r2SCAN gives SrSc2HfO6 (P-3m1) an elastic constant C13 of 120.5 GPa, an elastic constant C33 of 267.2 GPa, an elastic constant C44 of 50.58 GPa, a Poisson's ratio (Hill average) of 0.346, a longitudinal speed of sound in a polycrystal of 6.373 km/s and a transverse speed of sound in a polycrystal of 3.090 km/s. TM gives VSeCl (C2/m) a density of states within about 0.2 eV of the Fermi level of 0.791 states/eV per atom, a spin polarisation near the Fermi level of 11.61 % and a largest spin moment on one atom of 1.454 μB. r2SCAN predicts that ScInN2 (I41/amd) ((001) in-plane biaxial strain of +0.75%) has a volume of 12.2 Å³ per atom. PBEsol gives HfSi2C3 (Imm2) a lowest optical phonon at the zone centre (negative if imaginary) of 155.6 cm⁻¹. PBEsol gives MnCuZn6 (P4/mmm) ((001) in-plane biaxial strain of +1%) (remark: doubtful: it relaxed to a cell whose proportions differ from the given one's by over 8%) a volume of 13.1 Å³ per atom. HSE06 gives SrSnSSe (Pmm2) a calculated smallest direct gap of 0.666 eV. AFQMC gives SrSiO3 (strontium metasilicate) (Pm-3m) a cohesive energy of 5.990 eV/atom. HSE06 predicts that Ni3Ge (P63/mmc) has a volume of 11.0 Å³ per atom. PET-OMat-S (machine-learned potential) gives SnGe4SiN8 (R3m) an elastic constant C44 of 140.7 GPa, a Poisson's ratio (Hill average) of 0.204, a Vickers hardness (empirical estimate) of 23.21 GPa, a longitudinal speed of sound in a polycrystal of 8.155 km/s, a transverse speed of sound in a polycrystal of 4.972 km/s and an elastic Debye temperature of 747.0 K. MACE-MPA-0 (machine-learned potential) predicts that GeS2 (germanium disulfide) (I41/amd) has a lowest optical phonon at the zone centre (negative if imaginary) of -194.2 cm⁻¹. r2SCAN gives Hf3ZrCN3 (Pm-3m) ((110) in-plane biaxial strain of +1.6%) a volume of 12.2 Å³ per atom. HSE06 predicts that Ba3P2O2S6 (P-3m1) has a calculated band gap of 3.12 eV. PET-OMAD-S (machine-learned potential) predicts that CaRhN (P42/mmc) has a shear modulus (Hill average) of 48.25 GPa, a Young's modulus (Hill average) of 124.5 GPa, an elastic constant C11 of 355.4 GPa, an elastic constant C12 of 71.81 GPa, an elastic constant C13 of 71.32 GPa and an elastic constant C33 of 64.17 GPa. HSE06 predicts that ZrHfZn4 (F-43m) (fixed ZrTiZn4 cell) has a calculated band gap of 0.00 eV. PBEsol gives InGaAl2P4 (R3m) a density of 3.497 g/cm³, a mean distance to the nearest neighbour of 2.378 Å, a lattice constant a of 3.931 Å, a lattice constant c of 38.57 Å and a mean distance from the P site to its 4 nearest neighbours of 2.410 Å. HSE06 predicts that Nb2Al3 (Fdd2) has a density of states within about 0.2 eV of the Fermi level of 0.453 states/eV per atom. LDA gives In2AlGaP2Sb2 (Pm) (remark: doubtful: it includes the strain energy of another functional's geometry) an energy of mixing from InGaPSb and InAlPSb in the Pm structure of 0.756 meV/atom. r2SCAN predicts that LiCd2GaTe4 (I-42m) has a lattice constant a of 6.476 Å, a lattice constant c of 12.47 Å, a density of 5.158 g/cm³, a mean distance to the nearest neighbour of 2.704 Å, a shortest distance from Te to its first shell of neighbours of 2.636 Å and a longest distance from Te to its first shell of neighbours of 2.833 Å. PBEsol gives ZnSiO3 (zinc metasilicate) (Pm-3m) a density of states within about 0.2 eV of the Fermi level of 0.117 states/eV per atom, a shear modulus (Hill average) of 116.6 GPa, a Young's modulus (Hill average) of 303.3 GPa, an elastic constant C11 of 350.7 GPa, an elastic constant C12 of 203.7 GPa and an elastic constant C44 of 159.0 GPa. r2SCAN predicts that Ta4AuC2P (P-6m2) has a phonon-limited resistivity at 300 K of 31.5 μΩ cm. HSE06+BSE gives Cs2Li4Br5Cl (I-42m) (at 0.5 gigapascals) a binding energy of the lowest direct exciton of 0.724 eV, an energy of the lowest bright exciton of 5.198 eV and a refractive index at 589 nm with excitons of 1.846. r2SCAN gives BaSrScNbO6 (Cm) ((001) in-plane biaxial strain of -0.5%) an energy relative to the unstrained cell of 0.663 meV/atom and a mean in-plane stress, positive in tension of -1.567 GPa. PBEsol+DMFT predicts that BaPdSn (P63/mmc) (fixed BaCuSn cell) has a calculated band gap of 0.00 eV. MACE-MPA-0 (machine-learned potential) predicts that Ga2S2Te (I41md) ((110) in-plane biaxial strain of -0.75%) has an energy relative to the unstrained cell of 0.504 meV/atom and a mean in-plane stress, positive in tension of -0.401 GPa.